| Formula | Case | Theory | Remark | Result |
|---|---|---|---|---|
| ZnO:Ga (P6₃mc) with [Ga] = 5.9×10²⁰ cm⁻³ (1.39% of Zn sites) | non-SOC calculation, ordered array of neutral impurities, host at its undoped r2SCAN lattice constants | TASK on r2SCAN geometries | not checked against measurements | dopant scattering potential for electrons (rms matrix element times cell volume, between states 0.40 Å⁻¹ apart and 0.54 eV from the band edge) 92 eV Å³ |
| heavily P-doped 4H-SiC (P6_3mc) with 2.08% substitution on the C sublattice (1.0×10²¹ cm⁻³) | neutral dopant in a periodic supercell, hexagonal site with 4 Si neighbors, undoped r2SCAN lattice parameters, 3m site symmetry, without SOC | TASK on r2SCAN geometries | not checked against measurements; another form is close in energy, and other methods may prefer it | dopant scattering potential for electrons (rms matrix element times cell volume, between states 1.18 Å⁻¹ apart and 0.00 eV from the band edge) 54 eV Å³ |
| ZnO:F (P63mc, [F] = 2.6×10²¹ cm⁻³, 6.25% of O sites) | non-SOC calculation, ordered array of neutral impurities, host at its undoped r2SCAN lattice constants | HSE06 on r2SCAN geometries | not checked against measurements | dopant scattering potential for electrons (rms matrix element times cell volume, between states 0.60 Å⁻¹ apart and 1.05 eV from the band edge) 49 eV Å³ |
| beryllium-doped R3m InGaZnO₄ with a dopant concentration of 3.1×10²¹ cm⁻³ (25% of the zinc sites) | gallium and zinc occupying different crystal layers, neutral dopant superlattice, r2SCAN cell parameters of the undoped host, SOC excluded | r2SCAN meta-GGA | not checked against measurements | dopant scattering potential for electrons (rms matrix element times cell volume, between states 1.12 Å⁻¹ apart and 2.69 eV from the band edge) 18 eV Å³ |
| Si (Fd-3m) with Te on 3.12% of the Si sites (1.5×10²¹ cm⁻³) | periodic array of neutral dopants, at the undoped r2SCAN lattice, no spin-orbit coupling | LAK on r2SCAN geometries | not checked against measurements | dopant scattering potential for electrons (rms matrix element times cell volume, between states 1.15 Å⁻¹ apart and 0.13 eV from the band edge) 77 eV Å³ |
| Ce-substituted beta-Ga₂O₃ (C2/m, Ga-site fraction 2.5%, dopant concentration 9.5×10²⁰ cm⁻³) | neutral dopant in a periodic supercell, site coordinated by 6 O, undoped r2SCAN lattice parameters, without SOC | LAK on r2SCAN geometries | not checked against measurements; dopant states pin the Fermi level, so the carrier count is an estimate | dopant scattering potential for electrons (rms matrix element times cell volume, between states 0.67 Å⁻¹ apart and 1.19 eV from the band edge) 29 eV Å³ |
| 3C-SiC:N (F-43m, 1.56% of C sites, [N] = 7.6×10²⁰ cm⁻³) | non-SOC calculation, ordered array of neutral impurities, host at its undoped r2SCAN lattice constants | LAK on r2SCAN geometries | not checked against measurements | dopant scattering potential for electrons (rms matrix element times cell volume, between states 1.44 Å⁻¹ apart and 0.00 eV from the band edge) 56 eV Å³ |
| heavily doped SiGe (F-43m) with 3.12% substitution of Ge by C ([C] = 7.3×10²⁰ cm⁻³) | ordered alloy supercell, periodic charge-neutral doping, pristine r2SCAN lattice constants, SOC not included | LAK on r2SCAN geometries | not checked against measurements | dopant scattering potential for electrons (rms matrix element times cell volume, between states 0.57 Å⁻¹ apart and 0.04 eV from the band edge) 41 eV Å³ |
| In2O3 (Ia-3) with Y on 3.12% of the In sites (9.5×10²⁰ cm⁻³) | periodic array of neutral dopants, site beside 6 O, at the undoped r2SCAN lattice, site symmetry 2, no spin-orbit coupling | r2SCAN meta-GGA | not checked against measurements; another form is close in energy, and other methods may prefer it | dopant scattering potential for electrons (rms matrix element times cell volume, between states 0.62 Å⁻¹ apart and 1.21 eV from the band edge) 49 eV Å³ |
| crystalline GaAs (F-43m) containing 6.25 Al_Ga impurities per hundred Ga sites (1.4×10²¹ cm⁻³) | non-SOC calculation, ordered array of neutral impurities, host at its undoped r2SCAN lattice constants | HSE06 on r2SCAN geometries | not checked against measurements | dopant scattering potential for electrons (rms matrix element times cell volume, between states 1.11 Å⁻¹ apart and 0.41 eV from the band edge) 35 eV Å³ |
| germanium (space group Fd-3m) substitutionally doped with silicon to 8.1×10²⁰ atoms/cm³ (1.85 atomic percent) | non-SOC calculation, ordered array of neutral impurities, host at its undoped r2SCAN lattice constants, conduction band edge defined at L | TASK on r2SCAN geometries | not checked against measurements | dopant scattering potential for electrons (rms matrix element times cell volume, between states 0.64 Å⁻¹ apart and 0.25 eV from the band edge) 22 eV Å³ |
| heavily Te-doped Si₃Ge (P-4m2) with 6.25% substitution on the Ge sublattice (7.5×10²⁰ cm⁻³) | ordered alloy supercell, periodic charge-neutral doping, pristine r2SCAN lattice constants, SOC not included | LAK on r2SCAN geometries | not checked against measurements | dopant scattering potential for electrons (rms matrix element times cell volume, between states 0.57 Å⁻¹ apart and 0.21 eV from the band edge) 49 eV Å³ |